Zr6In4C3H2 [P-3m1]
functional: r2SCAN
degree of elongation of the equilibrium particle shape: 1
flatness of the crystal's equilibrium form: 1.84
proportion of the equilibrium particle surface occupied by the dominant facet type: 49 %
average surface energy γ_avg of the Wulff particle: 1.13 J/m^2
5 nm particle formation energy: -0.554 eV per atom
sphericity (Wulff construction): 0.81

AuCo8 [I4/mmm]
functional: r2SCAN
degree of elongation of the equilibrium particle shape: 1.08
flatness of the crystal's equilibrium form: 1
proportion of the equilibrium particle surface occupied by the dominant facet type: 40 %
average surface energy γ_avg of the Wulff particle: 2.11 J/m^2
5 nm particle formation energy: 0.283 eV per atom
sphericity (Wulff construction): 0.95

hexagonal InN
functional: r2SCAN
degree of elongation of the equilibrium particle shape: 1.45
flatness of the crystal's equilibrium form: 1
proportion of the equilibrium particle surface occupied by the dominant facet type: 31 %
average surface energy γ_avg of the Wulff particle: 1.69 J/m^2
5 nm particle formation energy: 0.111 eV per atom
sphericity (Wulff construction): 0.94

PbO2 [Pnma]
functional: r2SCAN
degree of elongation of the equilibrium particle shape: 1.31
flatness of the crystal's equilibrium form: 1.24
proportion of the equilibrium particle surface occupied by the dominant facet type: 49 %
average surface energy γ_avg of the Wulff particle: 0.62 J/m^2
5 nm particle formation energy: -0.829 eV per atom
sphericity (Wulff construction): 0.88

Sc37Si30S7 [Immm]
functional: r2SCAN
degree of elongation of the equilibrium particle shape: 1.1
flatness of the crystal's equilibrium form: 1.2
proportion of the equilibrium particle surface occupied by the dominant facet type: 59 %
average surface energy γ_avg of the Wulff particle: 1.06 J/m^2
5 nm particle formation energy: -0.924 eV per atom
sphericity (Wulff construction): 0.83

AlB2-type ZrB2 [P6/mmm]
functional: r2SCAN
degree of elongation of the equilibrium particle shape: 1
flatness of the crystal's equilibrium form: 1
average surface energy γ_avg of the Wulff particle: 3.08 J/m^2
5 nm particle formation energy: -0.811 eV per atom
sphericity (Wulff construction): 0.94

Al14Zr4Ba4Te [P-3m1]
functional: r2SCAN
degree of elongation of the equilibrium particle shape: 1
flatness of the crystal's equilibrium form: 4.99
proportion of the equilibrium particle surface occupied by the dominant facet type: 73 %
average surface energy γ_avg of the Wulff particle: 0.37 J/m^2
5 nm particle formation energy: -0.396 eV per atom
sphericity (Wulff construction): 0.61

rock-salt VC
functional: r2SCAN
degree of elongation of the equilibrium particle shape: 1
flatness of the crystal's equilibrium form: 1
proportion of the equilibrium particle surface occupied by the dominant facet type: 100 %
average surface energy γ_avg of the Wulff particle: 1.34 J/m^2
5 nm particle formation energy: -0.424 eV per atom
sphericity (Wulff construction): 0.81
experimental value: mean surface energy = 1.35 J/m²

Zr4RbO2N3 [P63/mmc]
functional: r2SCAN
degree of elongation of the equilibrium particle shape: 1
flatness of the crystal's equilibrium form: 7.44
proportion of the equilibrium particle surface occupied by the dominant facet type: 79 %
average surface energy γ_avg of the Wulff particle: 0.48 J/m^2
5 nm particle formation energy: -2.124 eV per atom
sphericity (Wulff construction): 0.52

Sc3SbTe2 [Immm]
functional: r²SCAN+rVV10
degree of elongation of the equilibrium particle shape: 1
flatness of the crystal's equilibrium form: 1.02
average surface energy γ_avg of the Wulff particle: 0.60 J/m^2
5 nm particle formation energy: -1.130 eV per atom
sphericity (Wulff construction): 0.82

ZrSeS [Imma]
functional: r²SCAN+rVV10
degree of elongation of the equilibrium particle shape: 1.03
flatness of the crystal's equilibrium form: 1.01
proportion of the equilibrium particle surface occupied by the dominant facet type: 42 %
average surface energy γ_avg of the Wulff particle: 0.70 J/m^2
5 nm particle formation energy: -1.530 eV per atom
sphericity (Wulff construction): 0.90

SnBi4Te7 [P-3m1]
functional: rev-vdW-DF2
degree of elongation of the equilibrium particle shape: 1
flatness of the crystal's equilibrium form: 2.38
proportion of the equilibrium particle surface occupied by the dominant facet type: 45 %
average surface energy γ_avg of the Wulff particle: 0.31 J/m^2
5 nm particle formation energy: -0.143 eV per atom
sphericity (Wulff construction): 0.82

GaTi6C5Sb [P-3m1]
functional: r2SCAN
degree of elongation of the equilibrium particle shape: 1
proportion of the equilibrium particle surface occupied by the dominant facet type: 97 %
sphericity (Wulff construction): 0.14

monoclinic Nb6C5 [C2/m]
functional: r2SCAN
degree of elongation of the equilibrium particle shape: 1.04
flatness of the crystal's equilibrium form: 1
proportion of the equilibrium particle surface occupied by the dominant facet type: 67 %
average surface energy γ_avg of the Wulff particle: 1.94 J/m^2
5 nm particle formation energy: -0.482 eV per atom
sphericity (Wulff construction): 0.81

NbV3C2 [Imma]
functional: r2SCAN
degree of elongation of the equilibrium particle shape: 1.06
flatness of the crystal's equilibrium form: 1.07
proportion of the equilibrium particle surface occupied by the dominant facet type: 27 %
average surface energy γ_avg of the Wulff particle: 2.81 J/m^2
5 nm particle formation energy: -0.216 eV per atom
sphericity (Wulff construction): 0.96

Zr4N3 [C2/m]
functional: r2SCAN
degree of elongation of the equilibrium particle shape: 1
flatness of the crystal's equilibrium form: 1.03
proportion of the equilibrium particle surface occupied by the dominant facet type: 63 %
average surface energy γ_avg of the Wulff particle: 1.67 J/m^2
5 nm particle formation energy: -1.497 eV per atom
sphericity (Wulff construction): 0.83

RbAsS6 [P21/m]
functional: r²SCAN+rVV10
degree of elongation of the equilibrium particle shape: 1.11
flatness of the crystal's equilibrium form: 1.37
proportion of the equilibrium particle surface occupied by the dominant facet type: 29 %
average surface energy γ_avg of the Wulff particle: 0.14 J/m^2
5 nm particle formation energy: -0.325 eV per atom
sphericity (Wulff construction): 0.90

Al18Mg5Na2O32F2 [C2/m]
functional: r2SCAN
degree of elongation of the equilibrium particle shape: 1.02
flatness of the crystal's equilibrium form: 7.69
proportion of the equilibrium particle surface occupied by the dominant facet type: 79 %
average surface energy γ_avg of the Wulff particle: 0.45 J/m^2
5 nm particle formation energy: -3.150 eV per atom

TlIr8W [Cmcm]
functional: r2SCAN
degree of elongation of the equilibrium particle shape: 1.06
flatness of the crystal's equilibrium form: 8.59
proportion of the equilibrium particle surface occupied by the dominant facet type: 83 %
average surface energy γ_avg of the Wulff particle: 0.64 J/m^2
sphericity (Wulff construction): 0.47

Ca9In3O2 [C2/m]
functional: r2SCAN
degree of elongation of the equilibrium particle shape: 1.04
flatness of the crystal's equilibrium form: 1.02
average surface energy γ_avg of the Wulff particle: 0.76 J/m^2
5 nm particle formation energy: -1.062 eV per atom
sphericity (Wulff construction): 0.96

Ba12Ga3O4 [Im-3]
functional: r²SCAN+rVV10
degree of elongation of the equilibrium particle shape: 1
flatness of the crystal's equilibrium form: 1
average surface energy γ_avg of the Wulff particle: 0.49 J/m^2
5 nm particle formation energy: -1.211 eV per atom

Ga2La4O [I4/mmm]
functional: r²SCAN+rVV10
degree of elongation of the equilibrium particle shape: 1
flatness of the crystal's equilibrium form: 1.07
proportion of the equilibrium particle surface occupied by the dominant facet type: 26 %
average surface energy γ_avg of the Wulff particle: 0.93 J/m^2
5 nm particle formation energy: -1.040 eV per atom
sphericity (Wulff construction): 0.96

Ta2LiN3 [Pmmn]
functional: r2SCAN
degree of elongation of the equilibrium particle shape: 1.07
flatness of the crystal's equilibrium form: 1.08
proportion of the equilibrium particle surface occupied by the dominant facet type: 34 %
average surface energy γ_avg of the Wulff particle: 1.95 J/m^2
5 nm particle formation energy: -1.189 eV per atom
sphericity (Wulff construction): 0.93

NiRu3Os6Cu6Zn2H2 [P3m1]
functional: r2SCAN
degree of elongation of the equilibrium particle shape: 1
flatness of the crystal's equilibrium form: 2.33
proportion of the equilibrium particle surface occupied by the dominant facet type: 54 %
average surface energy γ_avg of the Wulff particle: 1.57 J/m^2
5 nm particle formation energy: 0.199 eV per atom
sphericity (Wulff construction): 0.79

Sn3ZrO8 [P2/m]
functional: r2SCAN
degree of elongation of the equilibrium particle shape: 1.2
flatness of the crystal's equilibrium form: 1.12
proportion of the equilibrium particle surface occupied by the dominant facet type: 22 %
average surface energy γ_avg of the Wulff particle: 1.46 J/m^2
5 nm particle formation energy: -2.172 eV per atom
sphericity (Wulff construction): 0.93

SbP8 [P-1]
functional: r²SCAN+rVV10
degree of elongation of the equilibrium particle shape: 1.24
flatness of the crystal's equilibrium form: 3.15
proportion of the equilibrium particle surface occupied by the dominant facet type: 59 %
average surface energy γ_avg of the Wulff particle: 0.39 J/m^2
5 nm particle formation energy: 0.103 eV per atom
sphericity (Wulff construction): 0.70

GaTi8C4 [I4/m]
functional: r2SCAN
degree of elongation of the equilibrium particle shape: 1.18
flatness of the crystal's equilibrium form: 1
proportion of the equilibrium particle surface occupied by the dominant facet type: 27 %
average surface energy γ_avg of the Wulff particle: 2.31 J/m^2
5 nm particle formation energy: -0.515 eV per atom
sphericity (Wulff construction): 0.95

ScTe [P63/mmc]
functional: r²SCAN+rVV10
degree of elongation of the equilibrium particle shape: 1.18
flatness of the crystal's equilibrium form: 1
average surface energy γ_avg of the Wulff particle: 0.79 J/m^2
5 nm particle formation energy: -1.187 eV per atom
sphericity (Wulff construction): 0.93

PbNd4Te3 [I4/mmm]
functional: r²SCAN+rVV10
degree of elongation of the equilibrium particle shape: 1.02
flatness of the crystal's equilibrium form: 1
proportion of the equilibrium particle surface occupied by the dominant facet type: 59 %
average surface energy γ_avg of the Wulff particle: 0.65 J/m^2
5 nm particle formation energy: -1.337 eV per atom
sphericity (Wulff construction): 0.82

ZrHf3C3N [R3m]
functional: r2SCAN
degree of elongation of the equilibrium particle shape: 1
flatness of the crystal's equilibrium form: 1
proportion of the equilibrium particle surface occupied by the dominant facet type: 99 %
average surface energy γ_avg of the Wulff particle: 1.77 J/m^2
5 nm particle formation energy: -1.124 eV per atom
sphericity (Wulff construction): 0.81

In3Se [R-3m]
functional: r²SCAN+rVV10
degree of elongation of the equilibrium particle shape: 1
flatness of the crystal's equilibrium form: 1.06
average surface energy γ_avg of the Wulff particle: 0.45 J/m^2
5 nm particle formation energy: -0.183 eV per atom
sphericity (Wulff construction): 0.94

BiAsS3 [Pnma]
functional: r²SCAN+rVV10
degree of elongation of the equilibrium particle shape: 1.02
flatness of the crystal's equilibrium form: 1.09
proportion of the equilibrium particle surface occupied by the dominant facet type: 19 %
average surface energy γ_avg of the Wulff particle: 0.43 J/m^2
5 nm particle formation energy: -0.185 eV per atom
sphericity (Wulff construction): 0.95